DFT results

## isolated neutral C–Se atom pair, lowest state found, E(AB) − E(A) − E(B)
scalar-relativistic Hartree-Fock results
remark: not checked against measurements
E_int at R = 0.4 Å: 847.5 eV
E_int at R = 0.45 Å: 606.1 eV
E_int at R = 0.5 Å: 443.6 eV
E_int at R = 0.6 Å: 253.7 eV
E_int at R = 0.7 Å: 155.5 eV
E_int at R = 0.8 Å: 98.19 eV

## amorphous indium-gallium oxide (1:1 In:Ga), O atom (bonded to 2 In and 1 Ga; 3.41 Å from the defect) at an O vacancy holding one H (charge -1; as H on metal; the missing O was bonded to 1 In and 2 Ga; nearest metals In at 1.5 Å, Ga at 1.7 Å, Ga at 2.7 Å, Ga at 3.5 Å and In at 3.7 Å)
HSE06 on r2SCAN geometries results
remark: such values missed their lab check; a learned potential made the glass; metals trap two of the electrons, and in HSE06 such forms are almost never as stable as charge +1
oxygen-17 quadrupolar coupling C_Q: 5.67 MHz

## β-Si3N4(0001) with 6.0 NH2 and 6.0 NH per nm², etch step (*N)2(*NH)SiBr + HF(g) + H2O(g) → (*N)2SiBrF···*NH2 + H2O(g) (HF adding across the Si-N back bond (to *NH), with H2O as the proton's relay), 1.50 nm² cell
HSE06-D3(BJ)//r2SCAN+rVV10 with a CCSD(T) cluster correction results
remark: not checked against measurements
combined adsorption energy E_ads of both molecules in the pre-reaction complex (negative if favourable): -1.03 eV

## Ta2C (P-3m1), H trapped at a vacancy of Ta
PBEsol on rescaled r2SCAN geometries results
remark: not checked against measurements
log10 of the vacancy-to-host-atom ratio at which half of the hydrogen is trapped at 100 °C: -9.6
log10 of the vacancy-to-host-atom ratio at which half of the hydrogen is trapped at 400 °C: -5.3
log10 of the vacancy-to-host-atom ratio at which half of the hydrogen is trapped at 800 °C: -3.3

## SiI3CH3* → SiI2CH3* + I* on the Si-terminated TaSi2(10-12) surface
harmonic transition-state theory on optB88-vdW//rev-vdW-DF2 results
remark: the same calculation in rev-vdW-DF2 missed its lab check on barriers; the surface itself rearranges
log10 k_b (s⁻¹ per site, unit coverages) at 300 °C: -2.5

## O(Al)2 dangling-bond defect near the a-Al2O3/ML-MoS2 interface, z = 2.0 Å into amorphous Al2O3, with z = 0 at interface 2
TASK results
remark: one site in one model; shallow levels aren't counted
lowest-energy charge state when the Fermi level lies at the monolayer MoS2 valence-band edge: 0.00 e
q_stable (E_F = E_CBM of monolayer MoS2): -1 e

## (101) face of alpha-cristobalite SiO2 carrying 4.9 hydroxyls per square nanometre as single silanols, N atom (in C2H6NSi; bonded to 2 C and Si; accepting an H bond from O) of the adsorbed product of the step O-SiH(NMe2)2* → O-SiH(NMeCH2)* + HNMe2 (earlier: SiH(NMe2)3 binds at O-H and loses NMe2 as HNMe2), at a coverage of 0.61/nm²
PBEsol ΔSCF on r2SCAN+rVV10 geometries results
remark: not checked against measurements; the product may have lower forms
E_B(N 1s) − E_B(N 1s, N bonded to 2 C and Si in gas-phase SiH(NMe2)3): 0.69 eV

## cyclo[CCHCHCHCH] on Si-terminated C54 TiSi2(111)
rev-vdW-DF2 results
remark: the surface itself rearranges
net QTAIM charge on the adsorbate: -1.17 e
work-function difference between the surface with and without the adsorbate, one adsorbate per 1.36 nm²: -0.34 eV
harmonic ν_max of the adsorbate: 3137 1/cm